cyclo[C(CHC)CH(O)CHCCHCH]* → cyclo[C(CHC)CH(O)CHCCCH]* + H* on Ru(101̄1) by RPBE//rev-vdW-DF2 → forward activation barrier from the adsorbed reactant 0.75 eV
the reaction CHOH* → CH* + OH* on Mo(321) by optB88-vdW//rev-vdW-DF2 (remark: the same calculation in rev-vdW-DF2 missed its lab check) → forward activation barrier from the adsorbed reactant 0.24 eV
the reaction AlHBr2* → AlBr2* + H* on Al-terminated Al3Ti(110) by r²SCAN+rVV10//rev-vdW-DF2 (remark: the same calculation in rev-vdW-DF2 missed its lab check) → forward activation barrier from the adsorbed reactant 0.44 eV, transition-state level on the energy profile, with the gas-phase reactant as zero -1.84 eV
CH₃NH* dissociation to CH₃N* + H* at the (111) surface of nickel by rev-vdW-DF2 (remark: this method missed its lab check) → forward activation barrier from the adsorbed reactant 0.60 eV
reaction Sc(Cp)* → Sc(cyclo[CCHCHCHCH])* + H* on Al/Sc-terminated Al3Sc(111) precovered with 13.8 Al per nm², periodic surface cell of 1.16 square nanometres by RPBE//rev-vdW-DF2 → forward activation barrier from the adsorbed reactant 1.98 eV, change in transition-state energy from the clean surface, with both energies relative to the gas 0.81 eV
elementary step *Ti(NH) → *TiN + *H over N/Ti-terminated TiN(100) by rev-vdW-DF2 (remark: this method missed its lab check; the barrier may be too low, as DFT didn't follow the whole path) → forward activation barrier from the adsorbed reactant 0.74 eV
reaction Al(iPr-amd)(CH3)* → Al(iPr-amd)* + CH3* on Cu(111), iPr-amd: N,N'-diisopropylacetamidinate by rev-vdW-DF2 (remark: this method missed its lab check) → forward activation barrier from the adsorbed reactant 0.65 eV
CH₃CHCH(a) → CH₃CCH(a) + H(a) on the Si-terminated (112) face of the tetragonal polymorph of MoSi₂ by r²SCAN+rVV10//rev-vdW-DF2 (remark: the same calculation in rev-vdW-DF2 missed its lab check; the surface itself rearranges; the saddle is mainly another motion than the bond's breaking) → forward activation barrier from the adsorbed reactant 1.47 eV
SiF(CH₃)₂* dissociation into SiFCH₃* and CH₃* on W(110) by rev-vdW-DF2 (remark: this method missed its lab check) → forward activation barrier from the adsorbed reactant 0.52 eV
the reaction IrCl(CO)3* → Ir(CO)3* + Cl* on Ir(111) by optB88-vdW//rev-vdW-DF2 (remark: the same calculation in rev-vdW-DF2 missed its lab check; it probably has a faster way to split) → forward activation barrier from the adsorbed reactant 0.15 eV, transition-state level on the energy profile, with the gas-phase reactant as zero -3.09 eV
CH₂* dissociation to CH* + H* at the (111) surface of rhodium by r²SCAN+rVV10//rev-vdW-DF2 (remark: the same calculation in rev-vdW-DF2 missed its lab check; the slab's lower magnetic state isn't used) → forward activation barrier from the adsorbed reactant 0.04 eV
the reaction cyclo[C(CH2CH3)(SiI)CHCHCHCH]* → (EtCp)* + SiI* on Si-terminated CoSi2(111) by rev-vdW-DF2 (remark: this method missed its lab check) → forward activation barrier from the adsorbed reactant 0.86 eV
the reaction Al(EtCp)Cl2* → Al(EtCp)Cl* + Cl* on Al-terminated RuAl(100) by optB88-vdW//rev-vdW-DF2 (remark: the same calculation in rev-vdW-DF2 missed its lab check; the saddle has no imaginary mode on a rigid slab; the top lies below the separated reactants or products) → forward activation barrier from the adsorbed reactant 0.35 eV, transition-state level on the energy profile, with the gas-phase reactant as zero -2.26 eV
reaction SiOCH(CH2N(CH3)2)(CH3)* → dmap* + Si* on Ni/Si-terminated NiSi(111), dmap: 1-dimethylamino-2-propoxide by rev-vdW-DF2 (remark: this method missed its lab check; a lower path, on which other bonds change too, may exist; a much lower path may exist) → forward activation barrier from the adsorbed reactant 1.16 eV
reaction cyclo[CH2CH2CHCHCH]* → CpH* + H* on Ni-terminated δ-Ni2Si(100) (axes b < a < c) by RPBE//rev-vdW-DF2 → forward activation barrier from the adsorbed reactant 0.24 eV
H atom transfer from adsorbed H₂O to the Si-terminated NbSi₂(101̄2) surface, leaving OH* by RPBE//rev-vdW-DF2 (remark: a lower path, on which other bonds change too, may exist) → forward activation barrier from the adsorbed reactant 0.82 eV, transition-state level on the energy profile, with the gas-phase reactant as zero 0.71 eV